DFT results

| compound | symmetry | case | functional | result |
|---|---|---|---|---|
| TiNb6Ga | Amm2 | - | GGA-PBEsol | density of states within about 0.2 eV of the Fermi energy 1.064 states/eV per atom; polycrystalline shear modulus in the Voigt-Reuss-Hill approximation 39.50 GPa; Hill Young's modulus EH 109.8 GPa; Voigt-Reuss-Hill Poisson ratio ν_VRH 0.390; polycrystalline longitudinal sound velocity 5.161 km s⁻¹; transverse elastic wave velocity in the polycrystal 2.193 km s⁻¹ |
| MgGa2S4 | Cmcm | - | r2SCAN0 | calculated energy gap 1.7 eV |
| Mg6Zr2NbPb3 | C2/m | - | GGA-PBEsol | lowest ω_opt(Γ) (< 0 if imaginary) 68.16 cm⁻¹ |
| Ge1 Li1 Ru1 Ta1 | F-43m, cubic | - | GGA-PBEsol | volume per atom 14 Å³ per atom |
| B1 In2 Ir2 | Immm, orthorhombic | - | GGA-PBEsol | density of states within about 0.2 eV of the Fermi energy 0.322 states/eV per atom; polycrystalline shear modulus in the Voigt-Reuss-Hill approximation 70.73 GPa; Hill Young's modulus EH 186.2 GPa; Voigt-Reuss-Hill Poisson ratio ν_VRH 0.316; polycrystalline longitudinal sound velocity 4.458 km s⁻¹; transverse elastic wave velocity in the polycrystal 2.312 km s⁻¹ |
| Hf1 O9 Sr3 Ti2 | P-3m1, trigonal | - | GGA-PBEsol | heat of formation -3.3 eV atom⁻¹ |
| bismuth oxytelluride (Bi2O2Te) | I4/mmm, tetragonal | - | r²SCAN | C44 23.82 GPa; Voigt-Reuss-Hill Poisson ratio ν_VRH 0.307; polycrystalline longitudinal sound velocity 3.677 km s⁻¹; transverse elastic wave velocity in the polycrystal 1.940 km s⁻¹; Debye temperature from elastic constants 236.4 K |
| Pb1 S1 Se1 Zn1 | P-6m2, hexagonal | - | r2SCAN+rVV10 | volume per atom 22 Å³ per atom |
| F6 Li1 Rb1 Zr1 | P312, trigonal | on the lattice of RbLiTiF6 | evGW@r2SCAN | calculated energy gap 12.6 eV |
| orthorhombic black phosphorus | - | -2.25% uniaxial strain along [100] | rVV10 | lowest ω_opt(Γ) (< 0 if imaginary) 132.2 cm⁻¹ |
| Ba1 Cd1 Ir2 | R-3m, rhombohedral | - | PET-OMat-S (machine-learned potential) | volume per atom 27 Å³ per atom |
| Heusler Co2MnGa | - | +2% biaxial strain in the (111) plane | PET-OMat-S (machine-learned potential) | volume per atom 12 Å³ per atom |